Computed values

We ran HISS on the N dopant at the O site of amorphous In-Zn-O with cation ratio In:Zn = 1:2 (mean over sites, Fermi level at the conduction band minimum, against ½N2 and ½O2) (remark: a learned potential made the glass; not checked against measurements, and a related check on crystals missed) and found that its formation energy (charge +1) is 5.68 eV and its formation energy (charge -1) is 3.88 eV.
When substitutional niobium in carbon in Fd$\bar{3}$m (in its lowest form at each charge) is calculated with r2SCAN meta-GGA, the lowest principal value of the elastic dipole (positive if it expands the crystal) (charge +1, Fermi level at the valence band top) is 19.4 eV, the middle principal value of the elastic dipole (positive if it expands the crystal) (charge +1, Fermi level at the valence band top) is 53.3 eV and the highest principal value of the elastic dipole (positive if it expands the crystal) (charge +1, Fermi level at the valence band top) is 53.3 eV.
When the gas-phase ion-pair formation e⁻ + HNEtMe → CH3NHCHCH3⁺ + H⁻ + e⁻ (parent molecule: ethylmethylamine) is calculated with B2GP-PLYP-D3(BJ)//ωB97X-D3(BJ) (remark: not checked against measurements), the thermochemical threshold energy at 0 K is 8.52 eV.
We ran ωB97M-V//r2SCAN+rVV10 on the reaction N-Zr(C5H5)(NMe2)2* + NH3 → N-Zr(C5H5)(NH2)(NMe2)* + HNMe2 (co-reactant's ligand exchange; following N-H* + ZrCp(NMe2)3 → N-Zr(C5H5)(NMe2)2* + HNMe2; the grafted Zr is bonded to one NH of the surface) on β-Si$_{3}$N$_{4}$ (0001) surface with NH$_{2}$ and NH densities of 6.0 and 6.0 nm⁻², respectively (1.50 nm² cell) (remark: r2SCAN+rVV10 missed its lab check on barriers) and found that its activation barrier (from the adsorbed state) is 0.85 eV, its transition-state energy (relative to the separated reactants) is 0.46 eV, its reverse barrier (from the adsorbed products) is 0.48 eV and its overall barrier (largest rise from any state to a later one, desorption included) is 0.85 eV.
When the gas-phase reaction ZnCl(OEt) → ZnCl(OH) + C2H4 is calculated with PBE0-D3(BJ) (remark: not checked against measurements), the reaction enthalpy at 298 K is 63.1 kJ/mol and the reaction entropy at 298 K and 1 bar is 144 J/(mol K).
We ran PBE0-D3(BJ)//ωB97X-D3(BJ) on the gas-phase dissociative electron attachment e⁻ + GeMe3(OtBu) → GeMe3 + OtBu⁻ (remark: not checked against measurements) and found that its thermochemical threshold energy at 0 K is 2.16 eV.
We ran scalar-relativistic Hartree-Fock on an isolated O⁰–Ne⁰ atom pair (lowest electronic state found, relative to the separate atoms) (remark: not checked against measurements) and found that its interaction energy (0.3 Å apart) is 864.0 eV, its interaction energy (0.35 Å apart) is 601.6 eV, its interaction energy (0.4 Å apart) is 424.2 eV, its interaction energy (0.45 Å apart) is 303.0 eV, its interaction energy (0.5 Å apart) is 219.8 eV and its interaction energy (0.6 Å apart) is 119.1 eV.
We ran rev-vdW-DF2 on Ir2 cluster on freestanding monolayer MoS$_{2}$ with one in 16 top S atoms missing (lowest form found, unreacted with the surface) (remark: the same calculation in r2SCAN+rVV10 missed its lab check) and found that its energy per atom relative to the bulk metal is 2.39 eV and its binding energy per atom against free atoms (positive if bound) is 5.32 eV.
When the reaction CH2CH* → C2H2* + H* on Si-terminated tetragonal MoSi2(112) is calculated with rev-vdW-DF2 (remark: not checked against measurements), the reaction energy (each species adsorbed separately) is -0.09 eV.
We ran HSE06 hybrid DFT on a Si vacancy near the interface of Si3N4 on Si(001) (5.5 Å into the Si from interface 2, at a site bonded to 4 Si) (remark: one site in one model; shallow levels aren't counted) and found that its stable charge with the Fermi level at the VBM of Si is 0.00 e and its stable charge with the Fermi level at the CBM of Si is -1 e.
When the gas-phase dissociation Si(nPr)(OMe)⁻ → Si(OMe) + nPr⁻ is calculated with ωB97M-V//ωB97X-D3(BJ) (remark: not checked against measurements), the dissociation energy at 0 K is 3.17 eV.
We ran ωB97M-V with measured sublimation enthalpies on the reaction 1/2 [RhCl(CO)2]2(g) + 1/2 chd(g) → Rh(s) + 1/2 C6H6(g) + 2 CO(g) + HCl(g) (chd: 1,3-cyclohexadiene) (remark: this method missed its lab check) and found that its reaction enthalpy at 298 K is 0.40 eV.
We ran r2SCAN+rVV10 on the reaction O-Hf(C5H5)(NMe2)2* + H → O-Hf(C5H5)(NMe2)* + HNMe2 (ligand's removal by a hydrogen atom; following O-H* + HfCp(NMe2)3 → O-Hf(C5H5)(NMe2)2* + HNMe2; the grafted Hf is bonded to one O of the surface) on alpha-cristobalite SiO$_{2}$ (101) surface, single silanol coverage 4.9 /nm² (1.63 nm² cell) (remark: not checked against measurements; other bonds change too) and found that its reverse barrier (from the adsorbed products) is 1.12 eV and its overall barrier (largest rise from any state to a later one, desorption included) is 1.13 eV.
When the etch step (*Ge)2GeCl2 + Cl2(g) → (*Ge)GeCl3 + *GeCl (Cl2 breaking the Ge-Ge back bond; once the site has reacted with 1 Cl2) on Si0.5Ge0.5(100)-(2×1), with one Cl on each dimer atom (at a site where one Ge atom starts bonded to Cl at 2.14, Cl at 2.25, Ge at 2.43, Ge at 2.53 Å, 1.22 nm² cell) is calculated with transition-state theory on ωB97M-V//r2SCAN+rVV10 with a CCSD(T) cluster correction (remark: r2SCAN+rVV10 missed its lab check on barriers; a lower path may exist; includes the strain of a crowded layer; one random arrangement of the alloy), the log10 of the rate of crossing the barrier in s⁻¹ (from the gas at 1 Torr, per free site, 25 °C) is -3.5, the log10 of the rate of crossing the barrier in s⁻¹ (from the gas at 1 Torr, per free site, 250 °C) is -0.9, the log10 of the rate of crossing the barrier in s⁻¹ (from the gas at 1 Torr, per free site, 600 °C) is 0.6, the log10 of the rate constant of crossing the barrier in s⁻¹ (from the adsorbed state, 25 °C) is 3.4 and the log10 of the rate constant of crossing the barrier in s⁻¹ (from the adsorbed state, 250 °C) is 6.9.
When the gas-phase reaction V(NtBu)Br3 → V(NtBu)Br2 + Br is calculated with ωB97M-V//PBE0-D3(BJ) (remark: unsure, as CCSD(T) disagrees), the bond dissociation enthalpy at 298 K is 243.7 kJ/mol, the Gibbs energy of reaction at 298 K and 1 bar is 195 kJ/mol, the Gibbs energy of reaction at 500 K and 1 bar is 160 kJ/mol and the Gibbs energy of reaction at 700 K and 1 bar is 126 kJ/mol.
We ran detailed balance with unit sticking on rev-vdW-DF2 on atomic F adsorbed on Si-terminated C54-TiSi2(111) (remark: this method missed its lab check on binding energies) and found that its log10 of the desorption rate constant in s⁻¹ (200 °C) is -38.6, its log10 of the desorption rate constant in s⁻¹ (300 °C) is -29.4 and its log10 of the desorption rate constant in s⁻¹ (400 °C) is -22.9.